r2SCAN predicts that CCo2CrGa (space group #123) has a reflectivity for light of wavelength 450 nm of 43 %, a reflectivity for light of wavelength 550 nm of 45 %, a reflectivity for light of wavelength 633 nm of 50 % and a reflectivity for light of wavelength 650 nm of 50 %.